DFT results

crystal & system & functional & result \\
\hline
the intermediate in the aqueous cleavage of the Al-N bond of Al(OH)F(H2O)-NHAl(OH)2(H2O) (a cluster model of AlN) by F⁻ & 3 further explicit waters, etchant at 1 mol/L, a path on which the metal first binds the new group; at this point: with the bond whole and a new group other than water on the metal & B3LYP-D4/C-PCM & r(Al–N_leaving) 1.934 angstrom \\
first intermediate in the aqueous oxidation of the Al-N bond of Al(OH)$_{2}$(H$_{2}$O)-NH$_{2}$ (a cluster model of AlN) by Br$_{2}$ & 3 further explicit waters, etchant at 1 mol/L, multistep oxidation; at this point: with the bond whole and no new group other than water on the metal & B3LYP-D4/C-PCM & r(Al–N_leaving) 1.958 angstrom \\
transition state of the gas-phase ligand exchange Ir(Me-amd)(CO)2 + Al(CH3)3 → Ir(CH3)(CO)2 + Al(Me-amd)(CH3)2 & singlet path, step 1 of 2; Me-amd: N,N'-dimethylacetamidinate & ωB97X-D3(BJ) & Al-N bond distance (bond that forms during the reaction) 1.99 angstrom; Mayer bond order of the new Al–N bond made by the reaction 0.50 \\
gas-phase ligand exchange Al(CH3)2Cl + Al(N(CH3)2)3 → Al(N(CH3)2)(CH3)Cl + Al(N(CH3)2)2(CH3) & - & ωB97X-D3(BJ) & interatomic distance R(Al-N) of the newly created bond in the first product 1.76 angstrom; BO_Mayer(Al–N) of the new bond in product 1 1.19; charge on Al in the first product from Hirshfeld population analysis 0.56 e; newly formed Al–C bond distance in product 2 1.95 angstrom; Mayer bond order of the new Al-C bond in the second product 1.10; charge on the aluminum centre in the second product by Hirshfeld partitioning 0.57 e \\